Calculated properties

Within r2SCAN + T-matrix and Boltzmann transport, lead substituting for silicon (PbSi) in 3C-SiC (F-43m) (electrically neutral) (remark: this method missed its lab check) is found to have a defect concentration for a 10% reduction in lattice thermal conductivity at 300 K of 1.7e+18 cm^-3 and a defect concentration for a 50% reduction in lattice thermal conductivity at 300 K of 4.1e+19 cm^-3.